DFT results

We ran HSE12 on the monoclinic KCNSe(010) surface (P2₁/c) (film 3.7 angstroms in thickness) and found that its ionisation energy is 6.09 eV.